Crystal & Space group & Case & Theory & Remark & ²⁹Si Fermi contact term [MHz] & Axial component b of the ²⁹Si hyperfine tensor (A∥ = a + 2b) [MHz] \\
\hline
diamond cubic Si & Fd-3m & Mn on Si's site, charge -1, spin 2, about Cs symmetry, nucleus: Si with 4 Si at 2.32 to 2.36 Å, 3.92 Å from the atom with the most spin, mean of 2 alike & DD-PBE0 on HSE06 geometries & may be spin-contaminated; the isotropic part lacks core polarization & -5.51 & -0.61 \\